Calculated properties

According to hybrid DFT (HSE06), Cs3RbPt2Bi4 in Amm2 has a mass per unit volume of 6.851 g/cm^3, an average nearest-neighbor distance ⟨dNN⟩ of 3.109 angstrom, an a-axis lattice constant of 7.131 angstrom, a cell length b of 7.809 angstrom, a lattice parameter c of 14.89 angstrom and an average nearest-neighbor distance around Cs (CN = 2) of 3.756 angstrom.
According to DFT (r2SCAN), Pt4Ni3PdGe4 in I-42m has a mass per unit volume of 13.29 g/cm^3, an average nearest-neighbor distance ⟨dNN⟩ of 2.398 angstrom, an a-axis lattice constant of 5.212 angstrom, a lattice parameter c of 12.45 angstrom, an average nearest-neighbor distance around Ni (CN = 12) of 2.633 angstrom and an average nearest-neighbor distance around Pd (CN = 12) of 2.664 angstrom.